{"formula": "low-density a-InGaZnO4 model with ρ = 5.24 g·cm⁻³", "case": "Ga atom (neighbours O at 1.82, 1.84 and 1.90 Å; H at 1.56 Å; nearest metal Zn at 3.09 Å; 1.56 Å from the defect) at interstitial H (charge -1; as H on metal; nearest metals Ga at 1.6 Å, Zn at 3.1 Å, Zn at 3.2 Å, Ga at 3.2 Å and Zn at 3.3 Å)", "xc": "r²SCAN", "remark": "such values missed their lab check; a learned potential made the glass; usually not the lowest form at this charge; the sign means little, as η is near 1", "C_Q(⁷¹Ga) [MHz]": -23.6, "η_Q": 0.99}
{"formula": "amorphous gallium-zinc oxide (2:1 Ga:Zn)", "case": "Ga atom (bonded to 4 O at 1.86 to 1.89 Å), quenched sample no. 1, free of defects", "xc": "r²SCAN", "remark": "such values missed their lab check; a learned potential made the glass", "C_Q(⁷¹Ga) [MHz]": -13.1, "η_Q": 0.25}
{"formula": "a-In–Ga–Zn–O with cation ratio In:Ga:Zn = 2:1:3", "case": "Ga atom (bonded to 4 O; 3.40 Å from the defect) at interstitial H (charge -1; as H on metal; nearest metals Ga at 1.7 Å, Zn at 2.0 Å, Zn at 2.4 Å, Zn at 2.8 Å and Zn at 3.2 Å)", "xc": "r²SCAN", "remark": "such values missed their lab check; a learned potential made the glass; usually not the lowest form at this charge", "C_Q(⁷¹Ga) [MHz]": -15.6, "η_Q": 0.41}
{"formula": "a-In–Ga–Zn–O with cation ratio In:Ga:Zn = 1:3:2", "case": "Ga atom (bonded to 4 O; 3.00 Å from the defect) at interstitial H (charge -1; as H on metal; nearest metals Ga at 1.6 Å, Zn at 1.8 Å, Ga at 3.0 Å, Ga at 3.3 Å and Zn at 3.4 Å)", "xc": "r²SCAN", "remark": "such values missed their lab check; a learned potential made the glass; usually not the lowest form at this charge", "C_Q(⁷¹Ga) [MHz]": 20.1, "η_Q": 0.33}
{"formula": "amorphous gallium-zinc oxide (5:1 Ga:Zn)", "case": "Ga atom (bonded to 5 O at 1.88 to 2.12 Å), quenched sample no. 2, free of defects", "xc": "LAK on r²SCAN geometries", "remark": "such values missed their lab check; a learned potential made the glass", "C_Q(⁷¹Ga) [MHz]": 11.0}
{"formula": "a-In–Ga–Zn–O with cation ratio In:Ga:Zn = 1:2:1", "case": "Ga atom (bonded to 4 O; 3.52 Å from the defect) at an O vacancy (charge +2; the missing O was bonded to 2 In and 1 Ga; nearest metals Ga at 2.0 Å, In at 2.0 Å, In at 2.9 Å, In at 3.4 Å and Ga at 3.5 Å)", "xc": "HSE06 on r²SCAN geometries", "remark": "such values missed their lab check; a learned potential made the glass; includes a lasting rearrangement of the glass", "C_Q(⁷¹Ga) [MHz]": 16.1}
{"formula": "amorphous gallium-zinc oxide (1:1 Ga:Zn)", "case": "Ga atom (bonded to 5 O; 3.79 Å from the defect) at an O vacancy holding one H (charge -1; as H on metal; the missing O was bonded to 2 Ga and 2 Zn; nearest metals Ga at 1.3 Å, Zn at 1.8 Å, Zn at 2.1 Å, Zn at 3.2 Å and Zn at 3.4 Å)", "xc": "HSE06 on r²SCAN geometries", "remark": "such values missed their lab check; a learned potential made the glass; metals trap two of the electrons, and in HSE06 such forms are almost never as stable as charge +1", "C_Q(⁷¹Ga) [MHz]": 21.7}
{"formula": "am-Ga2O3", "case": "Ga atom (bonded to 4 O at 1.83 to 1.90 Å), quenched sample no. 2, free of defects", "xc": "LAK on r²SCAN geometries", "remark": "such values missed their lab check; a learned potential made the glass", "C_Q(⁷¹Ga) [MHz]": -18.2}
{"formula": "a-In–Ga–Zn–O with cation ratio In:Ga:Zn = 2:3:1", "case": "Ga atom (bonded to 4 O at 1.84 to 1.95 Å), quenched sample no. 2, free of defects", "xc": "HSE06 on r²SCAN geometries", "remark": "such values missed their lab check; a learned potential made the glass; the sign means little, as η is near 1", "C_Q(⁷¹Ga) [MHz]": 22.0}
{"formula": "amorphous indium-gallium oxide (1:2 In:Ga)", "case": "Ga atom (with a share of the trapped electrons; neighbours O at 1.89, 1.90 and 1.95 Å; nearest metal In at 2.62 Å; 3.42 Å from the defect) at interstitial H (charge -1; as a hydroxyl; nearest metals Ga at 2.3 Å, Ga at 2.6 Å, Ga at 2.7 Å, In at 2.8 Å and Ga at 3.1 Å)", "xc": "HSE06 on r²SCAN geometries", "remark": "such values missed their lab check; a learned potential made the glass; metals trap two of the electrons, and in HSE06 such forms are almost never as stable as charge +1; includes a lasting rearrangement of the glass", "C_Q(⁷¹Ga) [MHz]": -28.5, "η_Q": 0.39}
{"formula": "a-In–Ga–Zn–O with cation ratio In:Ga:Zn = 2:1:1", "case": "Ga atom (bonded to 4 O at 1.82 to 1.85 Å), quenched sample no. 4, free of defects", "xc": "LAK on r²SCAN geometries", "remark": "such values missed their lab check; a learned potential made the glass", "C_Q(⁷¹Ga) [MHz]": -7.5}
{"formula": "amorphous In-Ga-Zn oxide (In:Ga:Zn = 1:3:6)", "case": "Ga atom (bonded to 4 O; 3.12 Å from the defect) at an O vacancy holding one H (charge +1; as H on metal; the missing O was bonded to 2 Ga and 1 Zn; nearest metals Ga at 1.8 Å, Zn at 2.3 Å, Ga at 2.3 Å, Zn at 3.1 Å and Ga at 3.1 Å)", "xc": "LAK on r²SCAN geometries", "remark": "such values missed their lab check; a learned potential made the glass", "C_Q(⁷¹Ga) [MHz]": -13.4}